r2SCAN+rVV10 predicts that a single magnesium atom on the (100) face of silver has an adatom–surface-atom exchange energy of -0.030 eV. r2SCAN+rVV10 predicts that a lone W adatom on an Au-doped W(110) surface (1/4 of top-layer sites substituted) (remark: the added element's arrangement is assumed) has an adatom–surface-atom exchange energy of -2.146 eV. PBEsol predicts that a single lead atom on the (100) face of palladium has an adatom–surface-atom exchange energy of 0.562 eV. r2SCAN+rVV10 predicts that a single Ni atom adsorbed on Cu(100) at a biaxial strain of −1.5% has an adatom–surface-atom exchange energy of -0.419 eV. r2SCAN+rVV10 gives a single Ir adatom on Au(111) under 1.5% of biaxial tension (remark: functionals disagree on its spin) an adatom–surface-atom exchange energy of -1.436 eV. r2SCAN+rVV10 predicts that a single niobium atom on the (211) face of molybdenum (remark: the slab's magnetism may be an artefact) has an adatom–surface-atom exchange energy of -0.062 eV. PBEsol predicts that a single silicon atom on the (110) face of iridium has an adatom–surface-atom exchange energy of 0.771 eV.